With LDA (VWN), we obtain for SrLi3 (space group Fm-3m) (remark: doubtful: it includes the strain energy of another functional's geometry) a ΔE_mix vs. Im-3m Sr and Im-3m Li of 86.85 meV/atom.

Calculations on InAlPAs(11-20) (space group P3m1) (slab thickness = 6.1 Å) with HSE06@PBE yield a calculated minimum direct band gap of 1.947 eV.

Calculations on TaNbAsP(010) (space group Imm2) (slab thickness = 5.1 Å) with PBEsol yield a work function φ of 4.5 eV.

With MS2, we obtain for Sb substituting for Si in MoSiAs (space group P4/nmm) (1 in 8) a density of states N(E) averaged over approximately E_F ± 0.4 eV of 0.519 states/eV per atom.

Calculations on a free-standing 2D crystal of SnGeSe2 (space group Pmc2_1) (number of layers: 3) with rVV10 (remark: doubtful) yield an energy of cleavage of 0.6 J m⁻².

Calculations on the (11-20) surface of CSi3 (space group R3m) (5.0 Å film) with PBE yield a density of states N(E) averaged over approximately E_F ± 0.2 eV of 0.360 states/eV per atom.

Calculations on Ba2CdAs2(100) (space group Cmc2_1) (slab thickness = 4.6 Å) with PBEsol yield an ionization potential (IP) of 2.6 eV.

With PBEsol, we obtain for the (110) surface of CdSe (space group Fm-3m) (12.0 Å film) a ⟨d_NN⟩ of 2.704 angstrom, a separation of the film's two opposite outermost atomic planes of 10.13 angstrom and a shortest nearest-neighbor distance of 2.672 angstrom.

Calculations on AgAl5 (space group P2/m) with r2SCAN yield a density of states N(E) averaged over approximately E_F ± 0.4 eV of 0.335 states/eV per atom.

Calculations on SiSn (space group Amm2) with HSE06@PBE (remark: doubtful: the step to a band edge, which was taken from another method's bands, may not hold here) yield a calculated band gap of 0.8 eV.

With PBE0@PBE, we obtain for CaGaGeH (space group P3m1) a calculated minimum direct band gap of 2.237 eV.

Calculations on rock-salt SnSe (space group Fm-3m) with mBJ+SOC (remark: doubtful: the gap is so narrow that the bands may be crossed or inverted) yield a calculated band gap of 0.1 eV. In experiments on SnSe (Pnma), the band gap is 0.86 eV (300 K, indirect).